Simulation summary

- the gas-phase reaction La(OMe)3 + NH3 → La(NH2)(OMe)2 + MeOH: transition-state theory on CCSD(T)//ωB97M-V (remark: not checked against measurements; the saddle lies below the separated products; the reactants first form a complex; the barrier from the reactants' complex may be much higher) log10 of the pseudo-first-order rate constant in s⁻¹ at 100 Pa of co-reactant and 200 °C -1.4, log10 of the pseudo-first-order rate constant in s⁻¹ at 100 Pa of co-reactant and 300 °C 0.2, log10 of the pseudo-first-order rate constant in s⁻¹ at 100 Pa of co-reactant and 400 °C 1.4